First-principles data

With DFT (r2SCAN), we obtain for an In atom (bonded to 6 O; 2.57 Å from the defect) at interstitial H (charge +1; as a hydroxyl; nearest metals In at 2.5 Å, In at 2.6 Å, In at 2.9 Å, In at 3.1 Å and In at 3.3 Å) in In2O3 with an amorphous structure (remark: such values missed their lab check, which had only other elements; a learned potential made the glass; the structure isn't a minimum in HSE06) a C_Q(¹¹⁵In) of -205 MHz and an EFG asymmetry parameter η of 0.10.